Computed values

Crystal, System, Theory, Remark, Isotropic ¹¹⁵In hyperfine coupling [MHz], Principal ¹¹⁵In hyperfine value (smallest in size) [MHz], Principal ¹¹⁵In hyperfine value (middle in size) [MHz], Principal ¹¹⁵In hyperfine value (largest in size) [MHz]
amorphous InGaZnO4, "In atom (neighbours O at 2.13, 2.16, 2.17, 2.17, 2.18 and 2.20 Å; nearest metal In at 3.09 Å; 4.69 Å from the defect) at an O vacancy (charge +1; the missing O was bonded to 3 In and 1 Ga; nearest metals In at 2.0 Å, In at 2.1 Å, In at 2.4 Å, Ga at 2.4 Å and Ga at 2.9 Å)", HSE06 on r2SCAN geometries, not checked against measurements; a learned potential made the glass; this method's Ga and In couplings were 30 to 70% too small in two measured radicals; the isotropic part lacks core polarization; this form is never the stable one in HSE06, 93.0, 89.0, 90.0, 99.0